Simulation summary

rev-vdW-DF2 gives a single Mn adatom on 1L-MoTe$_{2}$ (unreacted with the surface) (remark: the same calculation in r2SCAN+rVV10 missed its lab check; an atom lies within the surface) an adatom adsorption energy vs. free atom, sign chosen so that positive means bound of 2.84 eV.

transition-state theory with Eckart tunneling on PW6B95-D3(BJ)//ωB97X-D3(BJ) gives the gas-phase silylation IrCl(CO)3 + SiH2Cl2 → Ir(SiHCl2)(CO)3 + HCl (remark: not checked against measurements) a log10 k$_{HPL}$ at 100 °C (k in cm³/molecule/s) of -22.7, a log10 k$_{HPL}$ at 200 °C (k in cm³/molecule/s) of -21.0, a log10 k$_{HPL}$ at 300 °C (k in cm³/molecule/s) of -19.9 and a log10 k$_{HPL}$ at 400 °C (k in cm³/molecule/s) of -19.1.

r2SCAN predicts that an As vacancy near the interface of Al2O3 on As-terminated GaAs(001) (6.5 Å into the GaAs from interface 1, the upper As-terminated (001) face of GaAs against Al2O3, at a site bonded to 4 Ga) (remark: one site in one model; a metastable level in HSE06; the defect moves or rebonds away from this site; not converged with the cell's size; the same calculation in HSE06 missed its lab check) has a (-1/-2) charge transition level above the VBM of GaAs of 0.65 eV and a (-2/-3) charge transition level above the VBM of GaAs of 0.35 eV.

PW6B95-D3(BJ)//ωB97X-D3(BJ) predicts that the gas-phase oxidative-addition pathway from Ru(CH$_{2}$CHCH$_{2}$)$_{2}$ + H$_{2}$O to RuH(CH$_{2}$CHCH$_{2}$)$_{2}$(OH) (remark: the same calculation in ωB97M-V missed its lab check on transition metals' reaction enthalpies) has a ΔH$_{rxn}$ at 298 K of -27.5 kJ mol⁻¹.

PBEsol on rescaled r2SCAN geometries predicts that N migration by the interstitial mechanism in Mo3Si (Pm-3n) (remark: not checked against measurements) has an activation barrier for 3D migration neglecting zero-point vibrational energy of 0.65 eV and a migration energy E$_{m}$ for three-dimensional diffusion including r2SCAN ZPE of 0.62 eV.

r2SCAN on r2SCAN+rVV10 geometries gives a free-standing (010) film of 6 cation layers cut from polar orthorhombic (Pca21) Hf0.5Zr0.5O2 (polar axis c, Hf and Zr in alternate planes, 2×1 cell, bare, doped with 1 Sr for Hf and 1 O vacancy per 53 Å² cell, dopants in the middle layers) (remark: not checked against measurements; includes a lasting rearrangement of the host; includes a rearrangement of a face) a solution energy relative to rock-salt SrO and monoclinic HfO$_{2}$ of -0.017 eV per Sr and a vacuum-level step change abs(ΔE$_{vac}$(doped) − ΔE$_{vac}$(undoped)) of 1.29 eV.

PBEsol predicts that Ti diffusion along the Σ5 (210)[001] symmetric tilt grain boundary in fcc Ir (remark: the same calculation in r2SCAN missed its lab check) has a ΔE for moving the solute from its most stable bulk Ir site to the segregation site (negative = downhill) of -0.12 eV.

r2SCAN+rVV10 predicts that the reaction O-AlMe(OiPr)* + H2O → O-AlMe(OH)* + iPrOH (co-reactant's ligand exchange; following O-H* + AlMe2(OiPr) → O-AlMe(OiPr)* + CH4; the grafted Al is bonded to one O and one OH of the surface) on α-cristobalite SiO$_{2}$(101) with a single-silanol surface concentration of 4.9 × 10¹⁴ cm⁻² (calculated in a cell of 1.63 square nanometers) (remark: not checked against measurements) has a net energy change from isolated reactants to isolated products of 0.52 eV, a reaction energy ΔE at the best site sampled, with reactants and products at infinite separation of 0.15 eV, an energy change on going from infinitely separated reactants to surface-bound products, before any desorb of -0.83 eV and a desorption energy E$_{des}$ of the gaseous product of 1.36 eV.

r2SCAN predicts that the Al-Be pair (Al$_{\mathrm{Ga}}$–Be$_{\mathrm{Ga}}$) in gallium mononitride (charge 0, Cs symmetry, local vibrational mode: the 8th highest of 8, in a phonon gap) (remark: its lab check passed, but had no case like this) has an ω$_{harm}$ of 369 1/cm.

DD-RSH-CAM gives an Ir atom occupying a Mg lattice site (Ir$_{\mathrm{Mg}}$) in ordered Mg$_{0.125}$Zn$_{0.875}$Se (F$\bar{4}$3m) (alloy with ordered site occupancies) a closest iridium–selenium distance, charge state -1 of 2.46 Å and a Δr(Ir) from the lattice site, q = -1 of 0.31 Å.

transition-state theory on RPBE with r2SCAN+rVV10's prefactor gives Cr/NiAl(110) (single adatom, bare surface) (remark: the same calculation in r2SCAN+rVV10 missed its lab check on barriers) an adatom hop rate per path along the second-easiest diffusion direction at 25 °C of 4.5e+06 s⁻¹, an adatom hop rate per path along the second-easiest diffusion direction at 100 °C of 6.1e+07 s⁻¹, an adatom hop rate per path along the second-easiest diffusion direction at 250 °C of 1.2e+09 s⁻¹ and an adatom hop rate per path along the second-easiest diffusion direction at 400 °C of 6.3e+09 s⁻¹.

CCSD(T)//ωB97X-D3(BJ) predicts that the gas-phase dissociative electron attachment e⁻ + S(NHMe)(NEtMe) → S(NEtMe) + NHMe⁻ (remark: not checked against measurements) has a thermodynamic threshold energy at 0 K of 1.83 eV.